interstitial O at the Σ7 (321)[-111] symmetric tilt grain boundary in CsCl-type RuAl, solute coverage of one atom per 1.00 nm² by RPBE (remark: not checked against measurements) → most negative segregation energy from an interstitial site in bulk RuAl (negative if segregation is favoured) -1.04 eV